We ran SevenNet-l3i5+D3(BJ) (machine-learned potential) on rhombohedral CGa4Cl6O in R3m and found that its volume is 26.1 Å³ per atom.
We ran SevenNet-0 (machine-learned potential) on BaLaAuTe3 in Cmcm and found that its volume is 35.0 Å³ per atom.
When monoclinic Sr6LiMgIn4 in C2/m (uniaxial strain ∥ [100]: -0.5%) is calculated with HSE06, the theoretical band gap is 0.00 eV.
When tetragonal Cs2GeBr4 in I4/mmm is calculated with PET-MAD-S 1.6 (machine-learned potential), the shear modulus (Hill average) is 6.66 GPa, the Young's modulus (Hill average) is 17.56 GPa, the elastic constant C11 is 37.43 GPa, the elastic constant C12 is 6.82 GPa, the elastic constant C13 is 6.61 GPa and the elastic constant C33 is 30.86 GPa.
We ran MS0 on Pt7Al in Fm-3m (at 2 GPa) and found that its volume is 14.4 Å³ per atom.
When 1T-PtS2 (+6.75% shear, axes [11-20] and [0001]) is calculated with GFN1-xTB (tight binding) (remark: doubtful: it relaxed to a cell whose proportions differ from the given one's by over 8%), the energy relative to the unstrained cell is -141.7 meV/atom and the shear stress is 6.117 GPa.
When tetragonal Pt2Cu3 in I4/mmm (fixed Au2Cu3 cell) is calculated with BEEF-vdW, the density of states within about 0.2 eV of the Fermi level is 0.464 states/eV per atom.
When TiMo5 in P-3m1 is calculated with TM, the density of states within about 0.2 eV of the Fermi level is 0.528 states/eV per atom.
When orthorhombic Co4Ni in Immm (-2% isotropic strain within the (100) plane) is calculated with PBEsol, the density of states within about 0.2 eV of the Fermi level is 1.067 states/eV per atom, the spin polarisation near the Fermi level is -71.52 %, the largest spin moment on one atom is 1.597 μB and the mean in-plane stress, positive in tension is -10.16 GPa.
When triclinic CuAs2O6 in P-1 is calculated with rev-vdW-DF2, the net moment is 0.11 μB per atom.
We ran vdW-DF2 on orthorhombic MnPSiO in Pmc21 and found that its density of states within about 0.2 eV of the Fermi level is 0.339 states/eV per atom, its spin polarisation near the Fermi level is -33.67 % and its largest spin moment on one atom is 3.155 μB.
When ferroelectric LiNbO3 in R3c is calculated with GW (G0W0@PBEsol), the theoretical band gap is 5.07 eV. Measurements on LiNbO3 (R3c) find a band gap of 4.0 eV (approximate).
We ran PBEsol on monoclinic La4CuO7 in C2/m (5 GPa) and found that its density of states within about 0.4 eV of the Fermi level is 0.060 states/eV per atom.
We ran HSE06 on orthorhombic MnAl in Imma (non-spin-polarized) (remark: doubtful: it includes the strain energy of another functional's geometry) and found that its energy relative to the ferromagnetic start is 1297 meV per Mn atom.
We ran vdW-DF-cx on hexagonal CuZnAs in P63mc (-1.5% isotropic strain within the (11-20) plane) and found that its theoretical band gap is 0.00 eV.
We ran PBEsol on monoclinic Hg2InGa4 in C2/m and found that its density is 9.022 g/cm³, its mean distance to the nearest neighbour is 2.811 Å, its lattice constant a is 10.37 Å, its lattice constant b is 5.407 Å, its lattice constant c is 6.608 Å and its β of the conventional cell is 127.8 °.